Computed values

Crystal; Symmetry; Case; Theory; Result
UOSe; P4/nmm; -; DFT-HSE06; theoretical minimum direct energy gap 0.71 eV
Rb₂HoYSe₄; P2/m, monoclinic; -; r2SCAN+rVV10; "conduction-band density-of-states effective mass 1.2 mₑ; effective density of states for electrons at T = 300 K 3.2e+19 per cm³; CB1–CB2 separation 0.01 eV; effective mass of a hole (m*_h) 0.72 mₑ; effective hole mass for density of states calculations 1.4 mₑ; N_v at 300 K 4.3e+19 per cm³"
Zr₂GaTe; Cmcm, orthorhombic; -; r2SCAN+rVV10; worst-axis resistivity scaling figure of merit ρ_0 × λ 51.7 ×10⁻¹⁶ Ω m²
Ge5Si11; P1; -; DFT-r2SCAN; "conduction-band density-of-states effective mass 1.2 mₑ; effective density of states for electrons at T = 300 K 3.2e+19 per cm³; CB1–CB2 separation 0.15 eV; effective mass of a hole (m*_h) 0.32 mₑ; effective hole mass for density of states calculations 0.79 mₑ; N_v at 300 K 1.7e+19 per cm³"
Na2Os2O7; Imma; 189Os Mössbauer spectrum; DFT-r2SCAN; average isomer shift relative to a ¹⁸⁹Ir source -0.90 mm/s
Fe₂CrBr₈; Cm, monoclinic; -; r2SCAN+U+rVV10; hole mass parallel to the c-axis 7.2 mₑ
AgZn₄Al₇; P3̄m1, trigonal; -; DFT-r2SCAN; worst-axis resistivity scaling figure of merit ρ_0 × λ 10.3 ×10⁻¹⁶ Ω m²
Sr₂Mg₃InSn₄; P4̄m2, tetragonal; -; DFT-r2SCAN; "imaginary part of the interband dielectric function at 0.5 eV 15; imaginary part of the interband dielectric function at 0.75 eV 8.4; imaginary part of the interband dielectric function at 1 eV 9.2; imaginary part of the interband dielectric function at 1.25 eV 8.8; imaginary part of the interband dielectric function at 1.5 eV 12; imaginary part of the interband dielectric function at 2 eV 24"
Sr₂Ir₃CuGa₄; P4̄m2, tetragonal; -; DFT-r2SCAN; "occupation n_4p per Ga atom 2.3; occupied Ga 4p band center relative to the Fermi level -3.24 eV"
ScV₅Ru₆; Cmmm, orthorhombic; 99Ru Mössbauer spectrum; DFT-r2SCAN; average isomer shift relative to Ru metal 0.04 mm/s
Cu₂GaSeS₂; Cc, monoclinic; -; DFT-r2SCAN; "plasma frequency 2.72 eV; RMS Fermi velocity 3.37 ×10⁵ m/s; λ × ρ_0 24.1 ×10⁻¹⁶ Ω m²; minimum unscreened plasma frequency 2.39 eV; max. plasma freq. 3.13 eV; product of resistivity and electron mean free path along the most favourable axis 18.3 ×10⁻¹⁶ Ω m²"
CaY; R-3m; -; DFT-r2SCAN; Y magnetic moment 0.35 Bohr magnetons